Calculated properties

## PbSn [Pmma, no. 51], (001)-oriented surface, 13.4 Å slab
PBEsol results
surface energy: 0.67 J/m2

## InGaS2, neutral point defect V_{In} in a sheet, 36-atom host supercell
HSE06 results
calculated widest gap near the Fermi level: 1.906 eV
net spin moment of the cell: 1 μB
largest spin moment on one atom: 0.267 μB

## V2AlC MAX phase [P63/mmc, no. 194], neutral point defect Va_{C}, 32-atom host supercell, chemical potentials taken from the elemental phases
PBEsol results
formation energy: 2.59 eV

## Si3Ge [P-4m2, no. 115]
LDA results
volume: 20.1 Å³/atom

## AlN, (0001)-oriented slab, ca. 15 Å thick, outermost aluminum exchanged for gallium
PBE results
ionization potential: 4.73 eV

## Ca3Ag3P2As [P-62m, no. 189]
PET-OMAD-S+D3(BJ) (machine-learned potential) results
formation energy: -0.86 eV/atom

## WC [Cmcm, no. 63], (001)-oriented surface, 7.4 Å slab
PBEsol results
density of states within about 0.2 eV of the Fermi level: 0.565 states/eV per atom

## Bi3Sb3Se2STe6 [Cm, no. 8]
LDA results
formation energy: -0.26 eV/atom